Calculated properties

Task: estimate the HSE06 on r²SCAN+rVV10 geometries result for a free-standing (101) film of 8 cation layers cut from polar orthorhombic (Pca21) ZrO2 (polar axis c, with 1 × (O²⁻ added on the positive face and O²⁻ taken off on the negative face) per 37 Å² cell) (remark: not checked against measurements; includes the effect of the field from its faces' net charge).
Answer: surface excess energy per unit area relative to the parent crystal, averaged over both sides 1.701 J m⁻², total energy relative to the bulk m-phase (P21/c) 554.8 meV per cation and energy of the modified slab minus that of the bare slab, per pair of charges added to the faces -0.356 eV

Q: What does r²SCAN on r²SCAN+rVV10 geometries give for a free-standing (101) film of 3 cation layers cut from tetragonal (P42/nmc) HfO2 (indexed on a 3.6 × 3.6 × 5.2 Å cell, in-plane lattice relaxed, with areas as cut, bare) (remark: not checked against measurements; the film left that phase as it relaxed, and what it became depends on the search)?
A: The surface excess energy per unit area relative to the parent crystal, averaged over both sides is 1.052 J m⁻², the total energy relative to the bulk m-phase (P21/c) is 636.8 meV per cation and the unsigned vacuum potential jump ΔV_vac between opposite faces is 0.00 eV.

Q: What does LDA on r²SCAN+rVV10 geometries give for a substrate-free Hf₀.₅Zr₀.₅O₂ film with a thickness of 5 cation layers, cut parallel to the (111) plane of the polar Pca21 crystal (P ∥ c, alternating Hf/Zr planes, 5 H₂O(ads)/45 Å² on each face) (remark: not checked against measurements; includes the effect of the field from its faces' net charge)?
A: The surface excess energy per unit area relative to the parent crystal and gaseous H₂O at 0 K, averaged over both sides is -0.950 J m⁻² and the ΔE vs. bulk m-phase (P21/c) and free H₂O at 0 K is -225.9 meV per cation.